Simulation summary

formula, system, method, Born effective charge Z* of Gd (average) [e], Born effective charge Z* of Hf (average) [e], Born effective charge Z* of O (average) [e]
polar orthorhombic (Pca21) HfO2 with Gd on 12.5% of the cation sites and compensating vacancies on 3.12% of the O sites, "(111) layer biaxially strained by -2%, one Hf28Gd4O62 quasirandom cell, no configurational averaging", r²SCAN+rVV10, 4.00, 5.14, -2.58